First-principles data

Crystal	Space group	Theory	Result
AcRh(BO3)2	R-3	r2SCAN	me* in the ab plane 1.8 m0; conduction-band effective mass along c 2.8 m0
Mg5In2Sn4	P2/m, no. 10	r2SCAN	formation enthalpy -0.01 eV per atom